Computed values

non-crystalline Ga-Zn oxide of metal composition Ga:Zn = 1:5, H atom (neighbours Ga at 1.65 Å (which has 3 O), Zn at 1.79 Å (3 O); nearest O at 2.83 and 2.83 Å) at an O vacancy holding one H (charge +1; as H on metal; the missing O was bonded to 1 Ga and 2 Zn; nearest metals Ga at 1.8 Å, Zn at 1.9 Å, Zn at 2.4 Å, Zn at 3.3 Å and Zn at 3.6 Å) by LAK on r2SCAN geometries (remark: such values missed their lab check, which had only other elements; a learned potential made the glass) => quadrupolar coupling C_Q(²H) 0.082 MHz, asymmetry parameter η of the electric field gradient tensor 0.14
product-side complex on the gas-phase silylation pathway from MoI4 + Si2H6 to Mo(SiH3)I3 + SiH3I, spin triplet by PW6B95-D3(BJ)//ωB97X-D3(BJ) (remark: not checked against measurements) => H_rel (298 K, separated reactants as zero) 0.9 kJ/mol
H diffusion from a deeper to a shallower site at Si/Ti-terminated Ti5Si3(0001), 10.4 H nm⁻² adsorbed layer with 5 atoms per cell, most weakly bound atom from its lowest-energy site at depth 2.15 to 4.3 Å to its lowest-energy site at depth 0 to 2.15 Å, other atoms of the layer left on the surface, tunneling excluded by BEEF-vdW + harmonic transition-state theory on rescaled rev-vdW-DF2 geometries and vibrations (remark: not checked against measurements) => log₁₀[k(200 °C)/s⁻¹] 8.6, log₁₀[k(300 °C)/s⁻¹] 9.3, log₁₀[k(400 °C)/s⁻¹] 9.8
gaseous c-C5HF7, name: 1,3,3,4,4,5,5-heptafluorocyclopentene by G0W0@ωB97X-D3(BJ)//ωB97X-D3(BJ) => negative of the energy of occupied level 1 relative to vacuum, counted from the highest, degenerate levels grouped 11.9 eV, negative of the energy of occupied level 2 relative to vacuum, counted from the highest, degenerate levels grouped 12.8 eV, negative of the energy of occupied level 3 relative to vacuum, counted from the highest, degenerate levels grouped 14.0 eV, negative of the energy of occupied level 4 relative to vacuum, counted from the highest, degenerate levels grouped 15.2 eV, negative of the energy of occupied level 5 relative to vacuum, counted from the highest, degenerate levels grouped 15.6 eV, negative of the energy of occupied level 6 relative to vacuum, counted from the highest, degenerate levels grouped 16.0 eV
In at the (11-22)[1-100] symmetric tilt grain boundary of hcp Ru, solute on the Ru site 1.2 Å away from the interface plane, boundary area of 0.95 nm² per solute atom by DFT (r2SCAN) (remark: this method missed its lab check) => dopant or impurity segregation energy, bulk Ru substitutional site as zero (negative if trapped) -0.26 eV
(101) surface of α-cristobalite SiO2 with 4.9 Q³ silanols per nm², reaction O-WCl5* + H2O → O-WCl4(OH)* + HCl (co-reactant's ligand exchange; following O-H* + WCl6 → O-WCl5* + HCl; the grafted W is bonded to one O of the surface), 1.63 nm² supercell by r2SCAN+rVV10 (remark: this method missed its lab check on barriers) => activation energy from the adsorbed state 1.21 eV, E_TS relative to the separated reactants 0.43 eV, reverse barrier from the adsorbed products 0.96 eV
single Pd atom adsorbed on Rh(100) by transition-state theory on r2SCAN+rVV10 (remark: this method missed its lab check on barriers; the program warned about an electronic state) => surface-diffusion hop rate per path, lowest-barrier direction, 25 °C 0.10 s⁻¹, surface-diffusion hop rate per path, lowest-barrier direction, 100 °C 52 s⁻¹, surface-diffusion hop rate per path, lowest-barrier direction, 250 °C 61000 s⁻¹, surface-diffusion hop rate per path, lowest-barrier direction, 400 °C 3.1e+06 s⁻¹
rutile GeO2 (P42/mnm), Mn on Ge's site, charge 0, spin 3/2, about D2h symmetry, nucleus: Ge with 6 O at 1.87 to 1.91 Å, 2.87 Å from the atom with the most spin, mean of 2 alike by DD-PBE0 on HSE06 geometries (remark: the isotropic part lacks core polarization) => isotropic ⁷³Ge hyperfine constant -5.54 MHz, anisotropic ⁷³Ge hyperfine coupling constant b (A∥ = a + 2b) -0.25 MHz
F-43m InSb containing 9.0×10²⁰ cm⁻³ of Cd_In defects (6.25% of In sites), periodically repeated neutral impurity, at the pure host's r2SCAN+rVV10 lattice constants, SOC not included by DFT (r2SCAN) (remark: the same calculation in HSE06 missed its lab check) => shift of the absorption edge to higher energy 0.626 eV, hole conductivity effective mass 0.402 mₑ, unscreened plasma frequency 1.76 eV
amorphous In-Ga-Zn oxide (In:Ga:Zn = 4:1:1), O atom (neighbours Ga at 1.83 Å (which has 4 O), Zn at 2.02 Å (4 O), In at 2.09 Å (5 O); 2.58 Å from the defect) at an O vacancy (charge +2; the missing O was bonded to 2 In, 1 Ga and 1 Zn; nearest metals Zn at 2.2 Å, Ga at 2.3 Å, In at 2.5 Å, In at 2.5 Å and Ga at 3.2 Å) by DFT (r2SCAN) (remark: such values missed their lab check; a learned potential made the glass; includes a lasting rearrangement of the glass) => ¹⁷O NMR quadrupolar coupling parameter C_Q 5.77 MHz, asymmetry parameter η of the electric field gradient tensor 0.51
the gas-phase protolysis BBr(NH2)2 + NH3 → B(NH2)3 + HBr by transition-state theory with Eckart tunneling on ωB97M-V//ωB97X-D3(BJ) (remark: this method missed its lab check on rates) => high-pressure-limit log₁₀(reaction efficiency per collision) at 100 °C -7.1, high-pressure-limit log₁₀(reaction efficiency per collision) at 200 °C -6.5, high-pressure-limit log₁₀(reaction efficiency per collision) at 300 °C -6.2, high-pressure-limit log₁₀(reaction efficiency per collision) at 400 °C -5.9
bare anatase TiO2(101), surface Ti atom (bonded to 5 O, and to O of the adsorbate; 0.9 Å below the adsorbate-free surface's top heavy atom; one of 2 alike) beside intact adsorbed Mo(CO)6, coverage 0.86 per nm² by HSE06 ΔSCF on r2SCAN+rVV10 geometries (remark: its lab check passed, but had no case like this; its calibration, in a metal, may not carry over; less sure, as electrons probably drifted into a level that the hole pulls down; less sure for a transition metal in a compound) => binding energy E_b of the titanium 2p3/2 level with respect to the vacuum level of the surface without adsorbates (calibrated to one measured line) 463.53 eV